We ran PET-MAD-S 1.6 (machine-learned potential) on Zn2Hg2S3Se (space group Pmm2) and found that its formation energy from the elements is -0.6 eV per atom.

When Na2GeO3 (space group Cmc21) is calculated with r2SCAN (remark: doubtful: it includes the strain energy of another functional's geometry), the formation energy from the elements is -1.9 eV per atom.

We ran BLYP on Na3Li3Sb2 (space group P3m1) (remark: doubtful: it includes the strain energy of another functional's geometry) and found that its formation energy from the elements is -0.6 eV per atom.

When Ag$_{6}$AsPS$_{8}$ (space group Pm, no. 6) is calculated with r2SCAN (remark: doubtful: it includes the strain energy of another functional's geometry), the formation energy from the elements is -0.2 eV per atom.

We ran LDA on Al4N3P (space group P3m1) and found that its formation energy from the elements is -1.3 eV per atom.

When ordered In$_{0.5}$Al$_{0.5}$N (space group Pna2$_{1}$, no. 33) is calculated with PET-OMat-S (machine-learned potential), the formation energy from the elements is -0.7 eV per atom.

We ran PET-OMat-S (machine-learned potential) on ordered InSe$_{0.5}$S$_{0.5}$ (space group Pmn2$_{1}$, no. 31) and found that its formation energy from the elements is -0.5 eV per atom.

When MgCd$_{4}$ZnSe$_{6}$ (space group Pm, no. 6) is calculated with LDA, the formation energy from the elements is -0.7 eV per atom.